{"formula": "F4OV2", "sg": "C2/c", "xc": "r2SCAN", "elastic Debye temperature [K]": 492.7}
{"formula": "Al2MgSSe3", "sg": "Cm", "xc": "HSE06", "elastic Debye temperature [K]": 283.9}
{"formula": "Hf9Nb2O3Ta", "sg": "P-3m1", "xc": "SevenNet-l3i5 (machine-learned potential)", "elastic Debye temperature [K]": 220.6}
{"formula": "Fe2Pb3V", "sg": "Cmmm", "xc": "PET-OMat-S (machine-learned potential)", "elastic Debye temperature [K]": 239.2}
{"formula": "Mo2NiW3", "sg": "Amm2", "xc": "PBEsol", "elastic Debye temperature [K]": 339.6}
{"formula": "Mo2V", "sg": "Cmcm", "xc": "PBEsol", "elastic Debye temperature [K]": 457.6}
{"formula": "Ni2PdPtSi2", "sg": "P2_1/m", "xc": "MACE-MPA-0 (machine-learned potential)", "elastic Debye temperature [K]": 307.0}
{"formula": "NbW2", "sg": "P2_1/m", "xc": "PBEsol", "elastic Debye temperature [K]": 360.2}
{"formula": "MoNb2TaW2", "sg": "Amm2", "xc": "PBEsol", "elastic Debye temperature [K]": 328.3}
{"formula": "MnRuSnTi", "sg": "F-43m", "xc": "PBEsol", "elastic Debye temperature [K]": 440.0}
{"formula": "TlHBr2", "sg": "I4/mcm", "xc": "PBEsol", "elastic Debye temperature [K]": 125.1}
{"formula": "Ge8MoRu6W", "sg": "R3", "xc": "MACE-MPA-0 (machine-learned potential)", "elastic Debye temperature [K]": 387.4}
{"formula": "MoN2Na4OS", "sg": "P1", "xc": "PET-MAD-S 1.6 (machine-learned potential)", "elastic Debye temperature [K]": 322.7}
{"formula": "Pd2CuAl", "sg": "I4/mmm", "xc": "PBEsol", "elastic Debye temperature [K]": 365.4}
{"formula": "Ge2Hf2V", "sg": "P4/mbm", "xc": "PBEsol", "elastic Debye temperature [K]": 388.5}
{"formula": "Ba3In8La2Sr3", "sg": "I4/mmm", "xc": "SevenNet-0 (machine-learned potential)", "elastic Debye temperature [K]": 130.8}